Computed values

- gaseous ZrCl(NH2), name: amidochlorozirconium: ωB97M-V//ωB97X-D3(BJ) Zr 5s component of the MO hosting the attached electron after geometry relaxation of the anion 65 %, Zr 4d component of the MO hosting the attached electron after geometry relaxation of the anion 26 %, weight of the relaxed anion's excess-electron orbital outside the span of the occupied free-atom shells 8 %, r_rms (added-electron orbital, anion at its optimized geometry) 2.5 Å